First-principles data

a-InGaZnO$_4$, O atom (bonded to 2 In and 2 Zn; 3.11 Å from the defect) at an O vacancy holding one H (charge -1; as H on metal; the missing O was bonded to 1 In and 2 Zn; nearest metals Zn at 1.9 Å, In at 2.2 Å, Zn at 2.4 Å, Ga at 3.0 Å and Zn at 3.5 Å); DFT-r2SCAN (remark: not checked against measurements; a learned potential made the glass; metals trap two of the electrons, and in HSE06 such forms are almost never as stable as charge +1; without the cell's charged background, about 0.2 eV higher per unit of positive charge; with the core hole its sign may differ); O 1s BE shift (initial state only) vs. mean O BE of the defect-free film: -0.36 eV; initial-state O 1s core-level binding energy shift relative to the same atom in the defect-free structure: -0.08 eV